At the HSE06 on r²SCAN geometries level, an O atom (bonded to 4 In; 2.82 Å from the defect) at interstitial H (charge +1; as a hydroxyl; nearest metals In at 2.5 Å, In at 2.7 Å, In at 2.7 Å, In at 2.9 Å and In at 3.0 Å) in amorphous In-Ga oxide (In:Ga = 3:1) (remark: such values missed their lab check; a learned potential made the glass; includes a lasting rearrangement of the glass) shows a quadrupole coupling C_Q of ¹⁷O of 2.41 MHz.
At the transition-state theory on rev-vdW-DF2//r²SCAN+rVV10 (no better than guessing on published processes) level, the initial uptake of (cyclopentadienyl)trimethoxohafnium after the inhibitor (dimethylamino)trimethylsilane (100 Pa; a layer with a one-molecule gap in each cell wherever it stays) on W(110) (bare) against a-Si3N4 terminated by NH2 at 4.3 per nm² and NH at 4.3 per nm² (p_precursor = 10 Pa) (remark: this method missed its lab check on sticking probabilities; first steps on ideal surfaces, not a film's selectivity; one patch of a glass that a learned potential made; the slab has a lower form; this approach missed its lab check on selectivity; uptake on W(110) may be too high) shows a log10 of the uptake rate on W(110) over that on Si3N4 (150 °C) of 5.4, a log10 of the uptake rate on W(110) over that on Si3N4 (250 °C) of 6.0 and a log10 of the uptake rate on W(110) over that on Si3N4 (350 °C) of 6.5.
According to r²SCAN, a carbon interstitial in diamond cubic Si (most stable geometry for each charge state) has a relaxation volume (charge +1, Fermi level at the valence band top) of 9.6 Å³, a relaxation volume (charge +1, Fermi level at the conduction band bottom) of 6.7 Å³, a slope of the formation energy with tensile biaxial strain in the (001) plane (charge +1, Fermi level at the valence band top, minimum over orientations) of -152 meV/%, a slope of the formation energy with tensile biaxial strain in the (001) plane (charge +1, Fermi level at the valence band top, maximum over orientations) of 83 meV/%, a slope of the formation energy with tensile strain under uniaxial stress along [110] (charge +1, Fermi level at the valence band top, minimum over orientations) of -71 meV/% and a slope of the formation energy with tensile strain under uniaxial stress along [110] (charge +1, Fermi level at the valence band top, maximum over orientations) of 91 meV/%.
At the r²SCAN+rVV10 level, the reaction Si2H6(g) → SiH3* + SiH3* (dissociative adsorption) at the two atoms of one dimer (bare Si and bare Si) on Si(001)-(2×1):H with one Ge atom immediately below the reaction site, which is itself not part of the H coverage (periodic surface cell, 2.36 nm²) shows a zero-point correction to the activation barrier (from the adsorbed state) of 0.00 eV, a zero-point correction to the transition-state energy (relative to the separated reactants) of 0.03 eV, a zero-point correction to the adsorption energy before reaction of 0.03 eV and a zero-point correction to the reaction energy (from the separated reactants to the product) of 0.04 eV.